LAK on r2SCAN geometries predicts that an In atom (neighbours O at 2.10, 2.16, 2.19, 2.20 and 2.23 Å; nearest metal Zn at 2.95 Å; 2.63 Å from the defect) at an O vacancy with one H 3.9 Å away (charge 0; as H on metal; the missing O was bonded to 1 In and 3 Zn; the metals nearest to the vacant site are In at 1.9 Å, Zn at 1.9 Å, In at 2.4 Å, In at 2.6 Å and Zn at 3.2 Å) in amorphous In-Zn oxide (In:Zn = 1:2) (remark: a learned potential made the glass; it may ionize in a larger cell; this form is never the stable one in HSE06) has a s-orbital spin population in the atom's PAW sphere of 0.000 electrons, an α minus β p-electron population in the atom's PAW sphere of 0.000 electrons and a spin-up minus spin-down d occupation in the atom's PAW sphere of 0.002 electrons.
r2SCAN predicts that an In atom (neighbours O at 2.11, 2.16, 2.17, 2.17, 2.27 and 2.36 Å; nearest metal In at 3.02 Å; 4.2 Å from the defect) at an O vacancy holding one H (charge 0; as H on metal; the missing O was bonded to 1 In and 2 Ga; nearest metals Ga at 1.7 Å, In at 2.2 Å, Ga at 2.4 Å, Ga at 3.4 Å and Ga at 3.8 Å) in amorphous In-Ga-Zn oxide (In:Ga:Zn = 2:3:1) (remark: a learned potential made the glass; this form is never the stable one in HSE06) has a s-orbital spin population in the atom's PAW sphere of 0.003 electrons, an α minus β p-electron population in the atom's PAW sphere of 0.002 electrons and a spin-up minus spin-down d occupation in the atom's PAW sphere of 0.001 electrons.
HSE06 on r2SCAN geometries gives a Ga atom (neighbours O at 1.81, 1.87 and 1.87 Å; nearest metal Ga at 2.92 Å; 2.26 Å from the defect) with the most spin in its sphere at an O vacancy holding one H (charge 0; as H on metal; the missing O was bonded to 2 Ga and 1 Zn; nearest metals Ga at 1.7 Å, Zn at 2.0 Å, Ga at 2.3 Å, Zn at 3.0 Å and Zn at 3.4 Å) in InGaZnO4 (amorphous, low density, 5.24 g/cm³) (remark: a learned potential made the glass; it may ionize in a larger cell; this form is never the stable one in HSE06) a s-orbital spin population in the atom's PAW sphere of 0.053 electrons, an α minus β p-electron population in the atom's PAW sphere of 0.075 electrons and a spin-up minus spin-down d occupation in the atom's PAW sphere of 0.014 electrons.
LAK on r2SCAN geometries predicts that a Zn atom (neighbours O at 1.93, 1.98, 2.01 and 2.09 Å; nearest metal Zn at 2.76 Å; 2.12 Å from the defect) at an O vacancy holding one H (charge 0; as H on metal; the missing O was bonded to 4 Zn; nearest metals Zn at 1.8 Å, Zn at 1.9 Å, Zn at 2.1 Å, Zn at 2.4 Å and Zn at 3.6 Å) in Ga-Zn-O in the amorphous phase (Ga:Zn at. ratio 1:5) (remark: a learned potential made the glass; this form is never the stable one in HSE06) has a s-orbital spin population in the atom's PAW sphere of 0.003 electrons, an α minus β p-electron population in the atom's PAW sphere of 0.003 electrons and a spin-up minus spin-down d occupation in the atom's PAW sphere of 0.002 electrons.
HSE06 on r2SCAN geometries predicts that an O atom (neighbours Ga at 1.87 Å (which has 4 O), Ga at 1.89 Å (5 O), Ga at 2.07 Å (5 O); 4.46 Å from the defect) at an O vacancy holding one H (charge 0; as H on metal; the missing O was bonded to 3 Ga; nearest metals Ga at 1.5 Å, Ga at 2.9 Å, Ga at 3.1 Å, Ga at 3.2 Å and Ga at 3.3 Å) in Ga-Zn-O in the amorphous phase (Ga:Zn at. ratio 5:1) (remark: a learned potential made the glass; this form is never the stable one in HSE06) has a s-orbital spin population in the atom's PAW sphere of 0.009 electrons and an α minus β p-electron population in the atom's PAW sphere of 0.065 electrons.
r2SCAN predicts that an O atom (neighbours Ga at 1.80 Å (which has 4 O), Ga at 1.95 Å (5 O), Ga at 2.12 Å (4 O); 2.65 Å from the defect) at an O vacancy holding one H (charge 0; as H on metal; the missing O was bonded to 1 In and 2 Ga; nearest metals Ga at 1.8 Å, Ga at 2.2 Å, In at 2.2 Å, Ga at 2.9 Å and Ga at 3.3 Å) in In-Ga-O in the amorphous phase (In:Ga at. ratio 1:5) (remark: a learned potential made the glass; it may ionize in a larger cell; this form is never the stable one in HSE06) has a s-orbital spin population in the atom's PAW sphere of 0.004 electrons and an α minus β p-electron population in the atom's PAW sphere of 0.036 electrons.
r2SCAN gives an H atom (neighbours Ga at 1.56 Å (which has 3 O); nearest O at 2.51 and 2.71 Å) at an O vacancy holding one H (charge 0; as H on metal; the missing O was bonded to 3 Ga; nearest metals Ga at 1.7 Å, Ga at 2.5 Å, Ga at 2.7 Å, Ga at 3.2 Å and Ga at 3.7 Å) in a-Ga2O3 (remark: a learned potential made the glass; this form is never the stable one in HSE06) a s-orbital spin population in the atom's PAW sphere of 0.005 electrons.
r2SCAN predicts that a Zn atom (neighbours O at 1.87, 1.91 and 1.93 Å; nearest metal In at 3.05 Å; 1.96 Å from the defect) at an O vacancy with one H 4.2 Å away (charge 0; as H on metal; the missing O was bonded to 1 In and 2 Ga; the metals nearest to the vacant site are In at 1.9 Å, Zn at 2.0 Å, In at 2.4 Å, In at 2.5 Å and Ga at 3.4 Å) in amorphous InGaZnO_x (In/Ga/Zn molar ratio 4/1/1) (remark: a learned potential made the glass; the structure isn't a minimum in HSE06; this form is never the stable one in HSE06) has a s-orbital spin population in the atom's PAW sphere of 0.002 electrons, an α minus β p-electron population in the atom's PAW sphere of 0.016 electrons and a spin-up minus spin-down d occupation in the atom's PAW sphere of 0.019 electrons.
HSE06 on r2SCAN geometries gives a Ga atom (neighbours O at 1.83, 1.89 and 1.93 Å; nearest metal Zn at 2.74 Å; 2.14 Å from the defect) with the most spin in its sphere at an O vacancy holding one H (charge 0; as H on metal; the missing O was bonded to 2 Ga and 1 Zn; nearest metals Zn at 1.7 Å, Ga at 2.1 Å, Ga at 2.1 Å, Ga at 3.4 Å and Zn at 3.4 Å) in Ga-Zn-O in the amorphous phase (Ga:Zn at. ratio 1:2) (remark: a learned potential made the glass; it may ionize in a larger cell; this form is never the stable one in HSE06) a s-orbital spin population in the atom's PAW sphere of 0.170 electrons, an α minus β p-electron population in the atom's PAW sphere of 0.118 electrons and a spin-up minus spin-down d occupation in the atom's PAW sphere of 0.004 electrons.
r2SCAN predicts that an O atom (neighbours In at 2.15 Å (which has 5 O), In at 2.20 Å (4 O), In at 2.22 Å (6 O), In at 2.40 Å (6 O); 3.27 Å from the defect) at an O vacancy holding one H (charge 0; as H on metal; the missing O was bonded to 2 In and 1 Ga; nearest metals In at 2.0 Å, Ga at 2.2 Å, Ga at 2.9 Å, In at 3.3 Å and In at 3.6 Å) in In-Ga-O in the amorphous phase (In:Ga at. ratio 3:1) (remark: a learned potential made the glass; it may ionize in a larger cell; this form is never the stable one in HSE06) has a s-orbital spin population in the atom's PAW sphere of 0.011 electrons and an α minus β p-electron population in the atom's PAW sphere of 0.045 electrons.
HSE06 on r2SCAN geometries predicts that a Ga atom (neighbours O at 1.83, 1.84 and 1.87 Å; nearest metal Ga at 2.71 Å; 1.72 Å from the defect) with the most spin in its sphere at an O vacancy (charge +1; the missing O was bonded to 2 Ga and 1 Zn; nearest metals Ga at 1.7 Å, Ga at 1.7 Å, Zn at 2.1 Å, Zn at 3.6 Å and Zn at 3.8 Å) in Ga-Zn-O in the amorphous phase (Ga:Zn at. ratio 2:1) (remark: a learned potential made the glass; this form is never the stable one in HSE06) has a s-orbital spin population in the atom's PAW sphere of 0.066 electrons, an α minus β p-electron population in the atom's PAW sphere of 0.093 electrons and a spin-up minus spin-down d occupation in the atom's PAW sphere of 0.008 electrons.
LAK on r2SCAN geometries gives an In atom (neighbours O at 2.12, 2.12, 2.15 and 2.23 Å; H at 2.29 Å; nearest metal Ga at 3.10 Å; 2.07 Å from the defect) with the most spin in its sphere at an O vacancy holding one H (charge 0; as H on metal; the missing O was bonded to 2 In and 1 Ga; nearest metals Ga at 2.0 Å, In at 2.1 Å, In at 2.2 Å, In at 3.2 Å and Zn at 3.3 Å) in amorphous InGaZnO_x (In/Ga/Zn molar ratio 1/2/1) (remark: a learned potential made the glass; it may ionize in a larger cell; this form is never the stable one in HSE06) a s-orbital spin population in the atom's PAW sphere of 0.125 electrons, an α minus β p-electron population in the atom's PAW sphere of 0.060 electrons and a spin-up minus spin-down d occupation in the atom's PAW sphere of -0.001 electrons.
LAK on r2SCAN geometries gives an O atom (neighbours Ga at 1.88 Å (which has 4 O), Ga at 1.90 Å (3 O), Ga at 1.94 Å (4 O); 3.78 Å from the defect) at an O vacancy holding one H (charge 0; as H on metal; the missing O was bonded to 1 Ga and 3 Zn; nearest metals Zn at 1.8 Å, Zn at 2.0 Å, Ga at 2.2 Å, Zn at 2.5 Å and Zn at 3.2 Å) in amorphous InGaZnO_x (In/Ga/Zn molar ratio 1/3/6) (remark: a learned potential made the glass; this form is never the stable one in HSE06) a s-orbital spin population in the atom's PAW sphere of 0.016 electrons and an α minus β p-electron population in the atom's PAW sphere of 0.080 electrons.
LAK on r2SCAN geometries gives an In atom (neighbours O at 2.09, 2.18, 2.19 and 2.27 Å; nearest metal Zn at 3.03 Å; 1.96 Å from the defect) with the most spin in its sphere at an O vacancy with one H 3.5 Å away (charge 0; as H on metal; the missing O was bonded to 3 In; the metals nearest to the vacant site are In at 2.0 Å, In at 2.3 Å, In at 2.5 Å, In at 2.8 Å and Zn at 3.4 Å) in amorphous InGaZnO_x (In/Ga/Zn molar ratio 5/1/6) (remark: a learned potential made the glass; it may ionize in a larger cell; this form is never the stable one in HSE06) a s-orbital spin population in the atom's PAW sphere of 0.097 electrons, an α minus β p-electron population in the atom's PAW sphere of 0.076 electrons and a spin-up minus spin-down d occupation in the atom's PAW sphere of 0.004 electrons.
HSE06 on r2SCAN geometries predicts that an O atom (neighbours Ga at 1.88 Å (which has 4 O), Zn at 2.01 Å (4 O), In at 2.38 Å (6 O), In at 2.51 Å (6 O); 3.45 Å from the defect) at an O vacancy holding one H (charge 0; as H on metal; the missing O was bonded to 4 In; nearest metals In at 2.1 Å, In at 2.1 Å, In at 2.1 Å, In at 2.6 Å and In at 2.9 Å) in amorphous InGaZnO_x (In/Ga/Zn molar ratio 3/2/1) (remark: a learned potential made the glass; it may ionize in a larger cell; this form is never the stable one in HSE06) has a s-orbital spin population in the atom's PAW sphere of 0.010 electrons and an α minus β p-electron population in the atom's PAW sphere of 0.087 electrons.
HSE06 on r2SCAN geometries predicts that an In atom (neighbours O at 2.17, 2.17, 2.17, 2.21, 2.22 and 2.35 Å; nearest metal Zn at 2.94 Å; 4.78 Å from the defect) at an O vacancy holding one H (charge 0; as H on metal; the missing O was bonded to 1 In, 1 Ga and 2 Zn; nearest metals Zn at 1.8 Å, Ga at 1.9 Å, Zn at 2.1 Å, In at 2.6 Å and Zn at 3.3 Å) in amorphous InGaZnO_x (In/Ga/Zn molar ratio 4/2/3) (remark: a learned potential made the glass; it may ionize in a larger cell; this form is never the stable one in HSE06) has a s-orbital spin population in the atom's PAW sphere of 0.008 electrons, an α minus β p-electron population in the atom's PAW sphere of 0.002 electrons and a spin-up minus spin-down d occupation in the atom's PAW sphere of 0.001 electrons.
LAK on r2SCAN geometries predicts that a Ga atom (neighbours O at 1.86, 1.87 and 2.06 Å; nearest metal Ga at 3.01 Å; 1.84 Å from the defect) with the most spin in its sphere at an O vacancy holding one H (charge 0; as H on metal; the missing O was bonded to 2 Ga and 1 Zn; nearest metals Ga at 1.8 Å, Ga at 1.8 Å, Ga at 3.5 Å, Zn at 3.6 Å and Zn at 3.6 Å) in Ga-Zn-O in the amorphous phase (Ga:Zn at. ratio 1:1) (remark: a learned potential made the glass; this form is never the stable one in HSE06) has a s-orbital spin population in the atom's PAW sphere of 0.223 electrons, an α minus β p-electron population in the atom's PAW sphere of 0.112 electrons and a spin-up minus spin-down d occupation in the atom's PAW sphere of -0.004 electrons.
r2SCAN gives a Zn atom (neighbours O at 1.95, 1.97 and 1.97 Å; nearest metal Zn at 2.72 Å; 2.11 Å from the defect) at an O vacancy (charge +1; the missing O was bonded to 4 Zn; nearest metals Zn at 1.8 Å, Zn at 2.1 Å, Zn at 3.1 Å, Zn at 3.2 Å and In at 3.4 Å) in amorphous InGaZnO_x (In/Ga/Zn molar ratio 1/1/4) (remark: a learned potential made the glass; it may ionize in a larger cell; this form is never the stable one in HSE06) a s-orbital spin population in the atom's PAW sphere of 0.054 electrons, an α minus β p-electron population in the atom's PAW sphere of 0.049 electrons and a spin-up minus spin-down d occupation in the atom's PAW sphere of 0.003 electrons.
r2SCAN gives an O atom (neighbours Zn at 1.87 Å (which has 3 O), Zn at 1.95 Å (3 O), Zn at 1.98 Å (4 O); 3.16 Å from the defect) at an O vacancy with one H 2.0 Å away (charge 0; as H on metal; the missing O was bonded to 4 Zn; the metals nearest to the vacant site are Zn at 1.9 Å, Zn at 1.9 Å, Zn at 2.3 Å, Zn at 2.4 Å and Zn at 3.4 Å) in In-Zn-O in the amorphous phase (In:Zn at. ratio 1:5) (remark: a learned potential made the glass; it may ionize in a larger cell; this form is never the stable one in HSE06) a s-orbital spin population in the atom's PAW sphere of 0.008 electrons and an α minus β p-electron population in the atom's PAW sphere of 0.058 electrons.
HSE06 on r2SCAN geometries gives an In atom (neighbours O at 2.06, 2.06, 2.19 and 2.20 Å; nearest metal Zn at 2.73 Å; 1.78 Å from the defect) with the most spin in its sphere at an O vacancy with one H 2.6 Å away (charge 0; as H on metal; the missing O was bonded to 3 In and 1 Zn; the metals nearest to the vacant site are In at 1.8 Å, Zn at 1.9 Å, In at 2.2 Å, In at 2.7 Å and In at 3.4 Å) in In-Zn-O in the amorphous phase (In:Zn at. ratio 2:1) (remark: a learned potential made the glass; the structure isn't a minimum in HSE06; it may ionize in a larger cell; this form is never the stable one in HSE06) a s-orbital spin population in the atom's PAW sphere of 0.074 electrons, an α minus β p-electron population in the atom's PAW sphere of 0.086 electrons and a spin-up minus spin-down d occupation in the atom's PAW sphere of 0.015 electrons.
HSE06 on r2SCAN geometries predicts that an O atom (neighbours Ga at 1.83 Å (which has 4 O), Ga at 1.84 Å (4 O), In at 2.46 Å (6 O); 2.91 Å from the defect) at an O vacancy (charge +1; the missing O was bonded to 3 Ga; nearest metals Ga at 1.6 Å, Ga at 1.8 Å, Ga at 2.1 Å, In at 3.1 Å and Ga at 3.6 Å) in amorphous In-Ga oxide (In:Ga = 1:2) (remark: a learned potential made the glass; it may ionize in a larger cell; this form is never the stable one in HSE06) has a s-orbital spin population in the atom's PAW sphere of 0.007 electrons and an α minus β p-electron population in the atom's PAW sphere of 0.051 electrons.
HSE06 on r2SCAN geometries gives a Ga atom (neighbours O at 1.82, 1.83, 1.86 and 1.87 Å; nearest metal Ga at 3.16 Å; 3.92 Å from the defect) at an O vacancy holding one H (charge 0; as H on metal; the missing O was bonded to 3 In and 1 Ga; nearest metals Ga at 1.7 Å, In at 2.2 Å, In at 2.7 Å, In at 2.8 Å and Ga at 3.5 Å) in amorphous In-Ga oxide (In:Ga = 1:1) (remark: a learned potential made the glass; this form is never the stable one in HSE06) a s-orbital spin population in the atom's PAW sphere of 0.005 electrons, an α minus β p-electron population in the atom's PAW sphere of 0.006 electrons and a spin-up minus spin-down d occupation in the atom's PAW sphere of 0.001 electrons.
r2SCAN gives a Ga atom (neighbours O at 1.89, 1.95, 2.04, 2.05, 2.08 and 2.22 Å; nearest metal Ga at 2.89 Å; 6.03 Å from the defect) at an O vacancy holding one H (charge 0; as H on metal; the missing O was bonded to 2 In and 2 Zn; nearest metals Zn at 1.9 Å, In at 2.3 Å, In at 2.3 Å, Zn at 2.5 Å and Zn at 3.1 Å) in amorphous InGaZnO_x (In/Ga/Zn molar ratio 3/1/1) (remark: a learned potential made the glass; it may ionize in a larger cell; this form is never the stable one in HSE06) a s-orbital spin population in the atom's PAW sphere of 0.008 electrons, an α minus β p-electron population in the atom's PAW sphere of 0.004 electrons and a spin-up minus spin-down d occupation in the atom's PAW sphere of 0.001 electrons.